Calculations on a neutral vacancy on the N sublattice (VN) (site 1 of 2) in Hf8C3N3S2 (P-3m1, #164) (48-atom cell, from the pure elements) with HSE (remark: doubtful: it includes the strain energy of another functional's geometry) yield an E_form of 3.26 eV.
With r²SCAN, we obtain for Se on the O site (SeO) (site 2 of 2) in NaZnSO4F (C2/c, #15) (1 in 16) a substitution energy E_sub of 3.73 eV.
With vdW-DF2, we obtain for K4InCl5 (I4/m) (remark: doubtful: it includes the strain energy of another functional's geometry) a formation enthalpy of -2.20 eV per atom.
Calculations on neutral interstitial C (C(i)) in Ti2CGe MAX phase (32-atom cell, from the pure elements) with SevenNet-0 (machine-learned potential) yield an E_form of 1.47 eV.
Calculations on Ca3SeC3 (P-6m2, #187) with r2SCAN+D3(BJ)-ATM yield a volume per atom of 18.7 Å^3/atom.
Calculations on the (100) surface of Mo2Rh2Pt5 (C2/m) (8.2 Å film) with GGA-PBEsol yield a work function φ of 5.10 eV.
Calculations on Mg5ZnGe3O12 (P1, #1) with GGA-PBEsol yield a frequency of the highest optical mode at Γ in the computed cell of 796.8 1/cm and an excess enthalpy over a mechanical mixture of R-3 Zn2GeO4 and R-3 Mg2GeO4 of -1.142 meV atom⁻¹.
With GAM, we obtain for the (100) facet of lanthanum indium oxide LaInO (P4/nmm, #129) (6.1 Å film) (remark: doubtful) a mean density of states in a window of roughly ±0.2 eV centred on EF of 0.640 states/eV per atom.